Computed values

At the PBEsol level, a (101̄0)-oriented surface of Zr₂TiN₃ (P3̄m1, No. 164) (8.2 Å thick film) shows a mean nearest-neighbour (NN) spacing of 2.082 Å, a film thickness (nucleus to nucleus) of 6.987 Å and a shortest nearest-neighbor distance of 1.918 Å.

At the PBE+D3(BJ) level, a 2D sheet of Hf₃SSe₂Te₃ (Cm, No. 8) (2 ML) shows a mean nearest-neighbour (NN) spacing of 2.692 Å, a thickness t measured between outermost atomic centres of 9.803 Å and an average spacing between adjacent layers of 6.371 Å.

According to PBEsol, a (110)-oriented surface of ordered Sn₀.₅Ge₀.₅O₂ (I4₁md, No. 109) (4.6 Å thick film) has a mean nearest-neighbour (NN) spacing of 1.881 Å, a film thickness (nucleus to nucleus) of 4.313 Å and a shortest nearest-neighbor distance of 1.826 Å.

At the rVV10 level, a 2D sheet of MnFeSSe (Pmm2, No. 25) (1-layer slab) (remark: doubtful) shows a mean nearest-neighbour (NN) spacing of 2.264 Å, a thickness t measured between outermost atomic centres of 2.860 Å, an a-axis length of 3.593 Å and a cell length b of 3.611 Å.

At the PBEsol level, the (11-20) surface of Ni2AuIn2 (P3m1) (4.3 Å film) shows a mean nearest-neighbour (NN) spacing of 2.532 Å, a film thickness (nucleus to nucleus) of 2.858 Å and a shortest nearest-neighbor distance of 2.483 Å.

At the PBEsol level, a (112̄0)-oriented surface of LiAgCl₂ (R3m, No. 160) (4.0 Å thick film) shows a mean nearest-neighbour (NN) spacing of 2.369 Å, a film thickness (nucleus to nucleus) of 1.937 Å and a shortest nearest-neighbor distance of 2.363 Å.

At the PBE level, the (110) surface of Cu2InAl3 (Fmm2) (4.4 Å film) shows a mean nearest-neighbour (NN) spacing of 2.528 Å, a film thickness (nucleus to nucleus) of 3.897 Å and a shortest nearest-neighbor distance of 2.442 Å.

At the rev-vdW-DF2 level, a 2D sheet of ordered W₀.₅Mo₀.₅Te₂ (C2/m, No. 12) (1-layer slab) shows a mean nearest-neighbour (NN) spacing of 2.730 Å, a thickness t measured between outermost atomic centres of 3.635 Å, an a-axis length of 3.532 Å and a cell length b of 6.119 Å.

According to PBEsol, a (010)-oriented surface of SrSnS₃ (Pnma, No. 62) (7.7 Å thick film) has a mean nearest-neighbour (NN) spacing of 2.515 Å, a film thickness (nucleus to nucleus) of 6.988 Å and a shortest nearest-neighbor distance of 2.329 Å.

At the PBE level, a (112̄0)-oriented surface of Al₂NP (P3m1, No. 156) (5.2 Å thick film) shows a mean nearest-neighbour (NN) spacing of 1.975 Å, a film thickness (nucleus to nucleus) of 4.353 Å and a shortest nearest-neighbor distance of 1.816 Å.

At the PBEsol level, a (112̄0)-oriented surface of Ge₂SiC (P3m1, No. 156) (7.0 Å thick film) shows a mean nearest-neighbour (NN) spacing of 2.080 Å, a film thickness (nucleus to nucleus) of 7.025 Å and a shortest nearest-neighbor distance of 1.770 Å.

According to PBEsol, a slab model of the (001) surface of CdO (thickness ≈ 7 Å, Mn substituted for the outermost Cd) has a mean nearest-neighbour (NN) spacing of 2.196 Å, a thickness t measured between outermost atomic centres of 4.500 Å and a distance from a substituted site to the nearest host atom in the film of 2.142 Å.

According to LDA, a (112̄0)-oriented surface of Ti₂CN (R3̄m, No. 166) (6.0 Å thick film) has a mean nearest-neighbour (NN) spacing of 1.988 Å, a film thickness (nucleus to nucleus) of 4.509 Å and a shortest nearest-neighbor distance of 1.958 Å.

According to PBE, a (001)-oriented surface of γ-TiCu (11.8 Å thick film) has a mean nearest-neighbour (NN) spacing of 2.593 Å, a film thickness (nucleus to nucleus) of 9.950 Å and a shortest nearest-neighbor distance of 2.563 Å.

According to PBE, a (110)-oriented surface of AlSb (13.2 Å thick film) has a mean nearest-neighbour (NN) spacing of 2.680 Å, a film thickness (nucleus to nucleus) of 11.54 Å and a shortest nearest-neighbor distance of 2.662 Å.

According to PBEsol, a (100)-oriented surface of ordered Ga₀.₈Al₀.₂P₀.₄As₀.₆ (I4̄m2, No. 119) (7.9 Å thick film) has a mean nearest-neighbour (NN) spacing of 2.378 Å, a film thickness (nucleus to nucleus) of 6.697 Å and a shortest nearest-neighbor distance of 2.324 Å.